DFT results

rev-vdW-DF2 predicts that CH3C(O)2CHC(CH2)O adsorbed on Ir(100) has a shortest bond from adsorbate C to surface Ir of 2.10 Å, a shortest bond from adsorbate O to surface Ir of 2.00 Å, a longest C-C bond length within the adsorbate of 1.55 Å and a longest C-O bond length within the adsorbate of 1.48 Å.